{"formula": "Ti(CH3)Br3 adsorbed on Al-terminated γ-TiAl(110)", "xc": "rev-vdW-DF2", "remark": "this method missed its lab check", "formation energy referenced to solid Ti and gas-phase HBr, CH4 and H2 [eV]": -5.32}
{"formula": "the gas-phase dissociative electron attachment e⁻ + Rh(MeCp)(C4H6) → Rh(C4H6) + MeCp⁻", "case": "ligand: butadiene", "xc": "r²SCAN-D4//ωB97X-D3(BJ)", "remark": "not checked against measurements", "Eth (thermochemical, 0 K) [eV]": 2.85}
{"formula": "polar orthorhombic (Pca21) HfO2 with Si on 6.25% of the cation sites", "case": "(001) film at -2% biaxial strain, one quasi-random Hf30Si2O64 cell, single domain, axis 1 the long one and 3 along the polarization as counted from fluorite", "xc": "r²SCAN+rVV10", "remark": "not checked against measurements", "stiffness tensor element c11 [GPa]": 393, "stiffness tensor element c22 [GPa]": 379, "stiffness tensor element c33 [GPa]": 418, "stiffness tensor element c23 [GPa]": 148, "stiffness tensor element c13 [GPa]": 126, "stiffness tensor element c12 [GPa]": 159}
{"formula": "He–Co pair (neutral atoms, isolated)", "case": "head-on approach along the lowest potential curve found, at the stated c.m. energy", "xc": "scalar-relativistic CCSD(T)", "remark": "not checked against measurements", "minimum approach distance at an energy of 3000 eV [Å]": 0.1198}
{"formula": "amorphous InGaZnO4 of low density (5.24 g/cm³)", "case": "In atom (neighbours O at 2.02, 2.11, 2.13, 2.15 and 2.18 Å; nearest metal In at 3.10 Å; 4.56 Å from the defect) at interstitial H (charge 0; as H on metal; nearest metals Zn at 1.7 Å, Zn at 2.3 Å, Zn at 2.9 Å, Ga at 3.1 Å and In at 3.4 Å)", "xc": "r²SCAN", "remark": "a learned potential made the glass; this method's Ga and In couplings were 30 to 70% too small in two measured radicals; the isotropic part lacks core polarization; this form is never the stable one in HSE06", "¹¹⁵In isotropic hyperfine coupling constant [MHz]": 14.8, "principal ¹¹⁵In hyperfine coupling constant of least magnitude [MHz]": 9.5, "second-strongest principal hyperfine coupling to the indium-115 nucleus [MHz]": 10.7, "¹¹⁵In hyperfine coupling tensor principal component (largest in magnitude) [MHz]": 24.1}
{"formula": "Gd–Sc co-doped polar o-phase HfO2 (Pca2_1) with Gd on 6.25% and Sc on 6.25% of cation sites, compensated by vacancies on 3.12% of O sites", "case": "at zero stress, single quasirandom Hf28Gd2Sc2O62 supercell without domain walls, tensor axes: 1 long axis, 3 along P (P = 0 in fluorite)", "xc": "DFT-LDA", "remark": "not checked against measurements", "piezoelectric modulus e33 [C/m²]": -1.22, "piezoelectric modulus e31 [C/m²]": -0.63, "piezoelectric modulus e32 [C/m²]": -1.20, "piezoelectric modulus e15 [C/m²]": 0.02, "piezoelectric modulus e24 [C/m²]": 0.68}
{"formula": "reaction IrO(Cp)* → IrO* + (Cp)* on Ir(111)", "xc": "rev-vdW-DF2", "remark": "this method missed its lab check", "intrinsic activation energy of the surface step, from the adsorbed reactant [eV]": 0.51}
{"formula": "α-cristobalite SiO2 (101) with silanol number αOH = 4.9 nm⁻² (single silanols)", "case": "N atom (bonded to 2 C and Ga; accepting an H bond from O; one of 2 alike) of intact adsorbed Ga(NMe2)3, adsorbate coverage of 0.61 per nm²", "xc": "HSE06 ΔSCF on r²SCAN+rVV10 geometries", "remark": "not checked against measurements; at best metastable, as a reacted form is lower", "core-level N 1s binding-energy shift (relative to N bonded to 2 C and Ga in gaseous Ga(NMe2)3) [eV]": 0.53}
{"formula": "initially clean Cu(100) after adsorption of 1.0 O atoms per nm²", "case": "lateral cell area of 1.01 nm²", "xc": "r²SCAN+rVV10", "remark": "from a provisional projection", "⟨ICOHP⟩ of O–Cu bonds, added O bound to 4 Cu [eV]": -1.77, "average O–Cu ICOBI of added O atoms coordinated to 4 Cu": 0.21}
{"formula": "amorphous In-Zn oxide (In:Zn = 1:3)", "case": "O atom (neighbours Zn at 1.96 Å (which has 3 O), In at 2.12 Å (5 O), Zn at 2.20 Å (4 O), In at 2.24 Å (6 O); 2.62 Å from the defect) at an O vacancy (charge +1; the missing O was bonded to 4 Zn; nearest metals Zn at 1.7 Å, Zn at 2.0 Å, Zn at 2.4 Å, Zn at 2.5 Å and Zn at 3.4 Å)", "xc": "LAK on r²SCAN geometries", "remark": "a learned potential made the glass; this form is never the stable one in HSE06", "s-like net spin within the atom's PAW radius [electrons]": 0.006, "atomic p spin population (PAW sphere) [electrons]": 0.036}
{"formula": "gas-phase dissociative ionization e⁻ + Zr(OMe)2 → Zr(OMe)⁺ + OCH3 + 2 e⁻", "xc": "r²SCAN-D4//ωB97X-D3(BJ)", "remark": "not checked against measurements; a ground state's spin is unsure", "Eth (thermochemical, 0 K) [eV]": 10.63}
{"formula": "Al", "sg": "#225", "case": "tin on an aluminum site at a coherent twin boundary (CTB) on (111)", "xc": "r²SCAN (VASP)", "tin Bader net charge at the nearest site to the fault plane [e]": -1.2, "distance from Sn on the site closest to the fault plane to its nearest Al neighbor [Å]": 2.893, "off-center displacement of Sn at the site closest to the fault plane [Å]": 0.00, "QTAIM charge of Sn at a site remote from the fault [e]": -1.2, "shortest nearest-neighbour distance d(Sn–Al) at a site remote from the fault [Å]": 2.894, "Sn off-site displacement (far from the fault plane) [Å]": 0.00}
{"formula": "hexagonal La2O3(0001) hydroxylated to 10.0 OH/nm²", "case": "reaction O-H* + O-HfCl3* → (O)2HfCl2* + HCl (later ligand exchange; following O-H* + HfCl4 → O-HfCl3* + HCl; the grafted Hf is bonded to one O and two OH of the surface), 1.20 nm² slab cell", "xc": "r²SCAN+rVV10", "remark": "the saddle may be that of another motion", "q_Bader of the reacting O atom at the TS [e]": -1.33, "q_Bader of the reacting H atom at the TS [e]": 0.33, "q_Bader of the reacting Hf atom at the TS [e]": 2.54, "q_Bader of the reacting Cl atom at the TS [e]": -0.31}
{"formula": "NF⁺ + H + 2e⁻ channel in electron ionization of gaseous NHF", "xc": "r²SCAN-D4//ωB97X-D3(BJ)", "remark": "not checked against measurements", "Eth (thermochemical, 0 K) [eV]": 15.52}
{"formula": "the aqueous reaction H2O + Si(OH)(PH2)(SiH3)2 → Si(OH)2(PH2)(SiH3) + SiH4", "case": "undissociated molecules at 1 mol/L in pure water, no explicit solvent", "xc": "PBE0-D3(BJ)/SMD//B3LYP-D4", "remark": "checked against only a few measurements", "ΔG of reaction (25 °C) [kJ/mol]": -84.5}
{"formula": "gas-phase reaction Sc(Me-amd)3 + H2O → Sc(OH)(Me-amd)2 + HMe-amd", "case": "Me-amd: N,N'-dimethylacetamidinato", "xc": "ωB97M-V//PBE0-D3(BJ)", "remark": "not checked against measurements", "reaction enthalpy at 298 K [kJ/mol]": 14.9, "reaction free energy at 298 K and 1 bar [kJ/mol]": -5, "reaction free energy at 500 K and 1 bar [kJ/mol]": -21, "reaction free energy at 700 K and 1 bar [kJ/mol]": -37}